{"compound": "OH-terminated amorphous SiO2 (4.1 OH nm⁻²)", "system": "reaction O-H* + Hf(MeCp)2Me(OMe) → O-Hf(MeCp)2Me* + MeOH (Hf(MeCp)2Me(OMe) = methoxo(methyl)bis(methylcyclopentadienyl)hafnium) at a full inhibitor layer of (dimethylamino)trimethylsilane (bound by SiMe3(NMe2) + H* → SiC3H9* + C2H7N; 2.8 per nm²), slab cell with a surface area of 1.45 nm²", "method": "r2SCAN+rVV10", "remark": "one patch of a glass that a learned potential made; the slab has a lower form", "shorter reacting H-O distance at the transition state [angstrom]": 1.00, "longer reacting H–O bond distance at the saddle point [angstrom]": 1.90, "shorter reacting Hf-O distance at the transition state [angstrom]": 2.15, "longer reacting Hf–O bond distance at the saddle point [angstrom]": 2.95}
{"compound": "amorphous Si3N4 with 4.3 NH2 and 4.3 NH per nm²", "system": "reaction N-H* + Hf(OtBu)4 → N-Hf(OtBu)3* + tBuOH (Hf(OtBu)4 = tetrakis(tert-butoxo)hafnium) at a full inhibitor layer of acetic acid (bound by AcOH + NH2* → C2H3O2* + NH3; 4.3 per nm²), less one molecule per cell,, 1.16 nm² cell", "method": "r2SCAN+rVV10", "remark": "one patch of a glass that a learned potential made; the slab has a lower form", "reacting H–O bond distance at the saddle point [angstrom]": 1.01, "reacting Hf–N bond distance at the saddle point [angstrom]": 2.87, "reacting N–H bond distance at the saddle point [angstrom]": 1.72, "reacting Hf–O bond distance at the saddle point [angstrom]": 2.19}
{"compound": "wurtzite CoO(0001) with 5.7 bridging OH per nm² (a model of native cobalt oxide)", "system": "reaction Ru(tmm)(CO)3 → C7H5O3Ru* + H* (by C-H scission, and then H2O leaves to the gas; Ru(tmm)(CO)3 = tricarbonyl(trimethylenemethane)ruthenium) at a full inhibitor layer of acetylacetone (enol) (bound by Hacac + OH* → C5H7O2* + H2O; 2.8 per nm²), slab cell with a surface area of 1.40 nm²", "method": "r2SCAN+rVV10", "reacting H–O bond distance at the saddle point [angstrom]": 1.07, "reacting C–Co bond distance at the saddle point [angstrom]": 2.86, "reacting C–H bond distance at the saddle point [angstrom]": 1.65, "reacting O–Co bond distance at the saddle point [angstrom]": 3.13}
{"compound": "OH-terminated amorphous HfO2 (6.7 OH nm⁻²)", "system": "reaction O-H* + HfCp(OMe)3 → O-Hf(C5H5)(OMe)2* + MeOH (HfCp(OMe)3 = (cyclopentadienyl)trimethoxohafnium) at a full inhibitor layer of bis(dimethylamino)dimethylsilane (bound by SiMe2(NMe2)2 + H* → SiC4H12N* + C2H7N; 1.7 per nm²), less one molecule per cell,, slab cell with a surface area of 1.19 nm²", "method": "r2SCAN+rVV10", "remark": "one patch of a glass that a learned potential made", "shortest of 4 reacting H–O distances in the TS geometry [angstrom]": 0.97, "maximum reacting H-O separation at the transition state among 4 [angstrom]": 2.04, "shorter reacting Hf-O distance at the transition state [angstrom]": 2.07, "longer reacting Hf–O bond distance at the saddle point [angstrom]": 2.14}
{"compound": "OH-terminated amorphous Al2O3 (7.2 OH nm⁻²)", "system": "reaction O-H* + AlMe2(OiPr) → O-AlMe2* + iPrOH (AlMe2(OiPr) = isopropoxodimethylaluminium) at a full inhibitor layer of (dimethylamino)trimethylsilane (bound by SiMe3(NMe2) + H* → SiC3H9* + C2H7N; 2.7 per nm²), less one molecule per cell,, slab cell with a surface area of 1.11 nm²", "method": "r2SCAN+rVV10", "remark": "one patch of a glass that a learned potential made; the slab has a lower form", "shortest of 4 reacting H–O distances in the TS geometry [angstrom]": 0.97, "maximum reacting H-O separation at the transition state among 4 [angstrom]": 3.49, "shorter reacting Al-O distance at the transition state [angstrom]": 1.84, "longer reacting Al–O bond distance at the saddle point [angstrom]": 1.84}